With r2SCAN+rVV10, we obtain for one NH3 molecule in glassy SiO₂ of low density (most favorable site in one cell, center to nearest glass atom 2.4 Å before insertion, shortest contact after insertion 2.03 Å for N–Si, no thermal motion) (remark: the glass is a bond-switching model) a 7th highest harmonic normal-mode frequency of the gas species with the glass network fixed of 740 cm^-1, a 8th highest harmonic normal-mode frequency of the gas species with the glass network fixed of 730 cm^-1, a 9th highest harmonic normal-mode frequency of the gas species with the glass network fixed of 370 cm^-1, a 10th highest harmonic normal-mode frequency of the gas species with the glass network fixed of 220 cm^-1, a 11th highest harmonic normal-mode frequency of the gas species with the glass network fixed of 210 cm^-1 and a 12th highest harmonic normal-mode frequency of the gas species with the glass network fixed of 180 cm^-1.